Calculated properties

Ru2Y5O12 in No. 12, (100) facet, terminated by Y over Y and 2 O | r2SCAN meta-GGA | vertical relaxation of surface yttrium (negative towards the centre of the slab): -0.31 angstrom
AsSe2 in No. 12, (110) facet, terminated by As over Se | r2SCAN+rVV10 | vertical relaxation of surface arsenic (negative towards the centre of the slab): -0.16 angstrom
GaFe3Zr3Ge2 in No. 189, (10-10) facet, terminated by Zr over Ge | r2SCAN meta-GGA | vertical relaxation of surface zirconium (negative towards the centre of the slab): -0.18 angstrom
RbMnCl3·2H2O in No. 2, (021) facet, terminated by Cl0.5H (out of ClH) over half a layer of RbMnClH2O2, 0.5 Cl (out of ClH) and ClH | r2SCAN+U | vertical relaxation of surface chlorine (negative towards the centre of the slab): -0.06 angstrom
WAl2O6 in No. 136, (101) facet, terminated by O over Al, O, O and W | r2SCAN meta-GGA | vertical relaxation of surface oxygen (negative towards the centre of the slab): 0.03 angstrom
YAgC2O6 in No. 15, (11-1) facet, terminated by YCO2 over O | r2SCAN meta-GGA | vertical relaxation of surface carbon (negative towards the centre of the slab): 0.36 angstrom | vertical relaxation of surface yttrium (negative towards the centre of the slab): -0.14 angstrom
Ba5In5O12 in P-1, (011) surface, ending in half a plane of In over BaO2, In and O | r2SCAN meta-GGA | vertical relaxation of surface indium (negative towards the centre of the slab): 0.07 angstrom
Mg2Ge3O8 in No. 12, (100) facet, terminated by Mg over 4 O | r2SCAN meta-GGA | vertical relaxation of surface magnesium (negative towards the centre of the slab): -0.52 angstrom
TaAgK2S4 in No. 70, (011) facet, terminated by K over S | r2SCAN+rVV10 | vertical relaxation of surface potassium (negative towards the centre of the slab): -0.29 angstrom
periclase (MgO), (110) facet, terminated by MgO over MgO | r2SCAN meta-GGA | vertical relaxation of surface magnesium (negative towards the centre of the slab): -0.13 angstrom | vertical relaxation of surface oxygen (negative towards the centre of the slab): -0.05 angstrom
IrNi8 in No. 139, (100) facet, terminated by 3 Ni over Ni2Ir | r2SCAN meta-GGA | vertical relaxation of surface nickel (negative towards the centre of the slab): -0.10 angstrom
UTeS in No. 62, (101) facet, terminated by Te over U | r2SCAN meta-GGA | vertical relaxation of surface tellurium (negative towards the centre of the slab): 0.24 angstrom
Zr3ScN in No. 221, (110) facet, terminated by half a layer of Zr over ScZrN | r2SCAN meta-GGA | vertical relaxation of surface zirconium (negative towards the centre of the slab): -0.16 angstrom
La3RuSi3 in C2/m, (010) surface, ending in La3RuSi3 over La3RuSi3 | r2SCAN meta-GGA | vertical relaxation of surface lanthanum (negative towards the centre of the slab): 0.09 angstrom | vertical relaxation of surface ruthenium (negative towards the centre of the slab): -0.37 angstrom
MnSrSeO6 in No. 149, (0001) facet, terminated by half a layer of Sr over 3 O | r2SCAN+U | vertical relaxation of surface strontium (negative towards the centre of the slab): -0.44 angstrom
Mg3ZnO4 in R-3m, (01-12) surface, ending in half a plane of O over half a plane of Mg, half a plane of O and MgZn | r2SCAN meta-GGA | vertical relaxation of surface oxygen (negative towards the centre of the slab): -0.32 angstrom
Cu2HgSnSe2S2 in C2, (001) surface, ending in half a plane of Hg over Se | r2SCAN meta-GGA | vertical relaxation of surface mercury (negative towards the centre of the slab): -1.02 angstrom
BeO in No. 176, (10-10) facet, terminated by BeO over Be | r2SCAN meta-GGA | vertical relaxation of surface oxygen (negative towards the centre of the slab): -0.13 angstrom | vertical relaxation of surface beryllium (negative towards the centre of the slab): -0.30 angstrom
chalcopyrite SnCdSb2, (001) facet, terminated by half a layer of Sb over CdSn | r2SCAN+rVV10 | vertical relaxation of surface antimony (negative towards the centre of the slab): 0.12 angstrom
CaNiGa4 in Cmcm, (112) surface, ending in Ga over Ni | r2SCAN meta-GGA | vertical relaxation of surface gallium (negative towards the centre of the slab): -0.07 angstrom
In2ZnMg3 in No. 123, (103) facet, terminated by Mg over In | r2SCAN meta-GGA | vertical relaxation of surface magnesium (negative towards the centre of the slab): -0.05 angstrom
SrCaMgSbP in Cmc21, (130) surface, ending in Ca over Mg | r2SCAN+rVV10 | vertical relaxation of surface calcium (negative towards the centre of the slab): -0.16 angstrom
CsSbO2 in No. 15, (110) facet, terminated by Cs over O | r2SCAN meta-GGA | vertical relaxation of surface cesium (negative towards the centre of the slab): -0.13 angstrom
PtYbSb in No. 216, (100) facet, terminated by half a layer of Pt over YbSb | r2SCAN meta-GGA | vertical relaxation of surface platinum (negative towards the centre of the slab): -0.49 angstrom
TaNb2Ir in P42/mmc, (101) surface, ending in half a plane of Nb over TaNb | r2SCAN meta-GGA | vertical relaxation of surface niobium (negative towards the centre of the slab): -0.26 angstrom
Nb3LaO9 in No. 11, (10-1) facet, terminated by 2 O over La and O | r2SCAN meta-GGA | vertical relaxation of surface oxygen (negative towards the centre of the slab): -0.04 angstrom
ZnNiC4N4 in No. 132, (100) facet, terminated by half a layer of Zn over 2 N | r2SCAN meta-GGA | vertical relaxation of surface zinc (negative towards the centre of the slab): -0.28 angstrom
RbTiBr3 in P-1, (011) surface, ending in RbBr over 2 Br | r2SCAN+U+rVV10 | vertical relaxation of surface bromine (negative towards the centre of the slab): 0.03 angstrom | vertical relaxation of surface rubidium (negative towards the centre of the slab): -0.36 angstrom
β-W-type InNb3, (100) facet, terminated by half a layer of Nb over Nb2In | r2SCAN meta-GGA | vertical relaxation of surface niobium (negative towards the centre of the slab): -0.15 angstrom
RhGaO3 in No. 148, (0001) facet, terminated by Ga over 3 O | r2SCAN meta-GGA | vertical relaxation of surface gallium (negative towards the centre of the slab): -0.72 angstrom
Co16Nb6Si7 G phase, (100) facet, terminated by half a layer of Si over Nb | r2SCAN meta-GGA | vertical relaxation of surface silicon (negative towards the centre of the slab): -0.20 angstrom
Ca2MnPt3Ge4 in P-4m2, (112) surface, ending in PtGe over Ca2MnPtGe2 | r2SCAN meta-GGA | vertical relaxation of surface platinum (negative towards the centre of the slab): -0.35 angstrom | vertical relaxation of surface germanium (negative towards the centre of the slab): -0.14 angstrom